vanadium dioxide in I41/amd, #141 | r2SCAN+U | largest atomic magnetic moment: 0.88 μB | magnetisation μ0M: 0.35 T | energy change from FM to the most stable non-FM ordering: 14 meV per magnetic atom
MoO7Si2 in Pnc2, #30 | r2SCAN+rVV10 | heat of formation: -2.60 eV atom⁻¹
AsIrLa in I41md, #109 | the RPA on formation and cohesion (on r2SCAN's orbitals) | formation energy in the random phase approximation: -1.03 eV atom⁻¹
BaTe2O7 in Cmcm | r2SCAN | heat of formation: -1.57 eV atom⁻¹
Ge2RbTe3Tl in P213, #198, NSP calculation | r2SCAN+rVV10 | volume: 34.7 A^3/atom
NiRh4In3 in Im-3m | PBEsol (remark: the magnetic order is undecided) | largest atomic magnetic moment: 0.43 μB | magnetisation μ0M: 0.00 T | abs(P(EF)): 0.00 % | energy change from FM to the most stable non-FM ordering: -2 meV per magnetic atom
BaFe3NaO6 (110) surface in Ia-3, #206 | r2SCAN+U | surface formation energy: 0.62 J/m²
AgCuPtS2 in Cmc21 | r2SCAN+rVV10 | density ρ: 7.80 g/cm³ | E_coh per atom: 4.12 eV atom⁻¹
Cu5InSe4 in P1, #1 | r2SCAN+rVV10 | volume: 19.6 A^3/atom
As8LiV7 (421) surface in C2/m, #12 | r2SCAN | work function φ: 4.60 eV
CuGaP in Pmm2, #25 | r2SCAN+rVV10 | heat of formation: -0.32 eV atom⁻¹
Ir8Ru8Sc6Si7 in Fm-3m, #225 | r2SCAN | heat of formation: -0.75 eV atom⁻¹
ZrVGe2 in P4/nmm | r2SCAN | heat of formation: -0.62 eV atom⁻¹
Co4Rh in I4/m | r2SCAN | largest atomic magnetic moment: 2.05 μB | magnetisation μ0M: 1.72 T | abs(P(EF)): 63 % | energy change from FM to the most stable non-FM ordering: 242 meV per magnetic atom
YMn4Fe8 in Fmm2 | r2SCAN | heat of formation: 0.03 eV atom⁻¹
CuIn2N5Si2 in R-3m, #166 | r2SCAN | volume: 11.5 A^3/atom